{"compound": "Ga2AlAs3", "space_group": "I-4m2, No. 119", "system": "under biaxial strain of -1.2% in the (001) plane", "method": "DFT (r2SCAN)", "energy relative to the unstrained cell [meV/atom]": 2.685, "mean in-plane stress, positive in tension [GPa]": -1.538}
{"compound": "Ta2V3W", "space_group": "R-3m, No. 166", "system": "under biaxial strain of +2% in the (11-20) plane", "method": "DFT-PBEsol", "energy relative to the unstrained cell [meV/atom]": 12.03, "mean in-plane stress, positive in tension [GPa]": 6.354}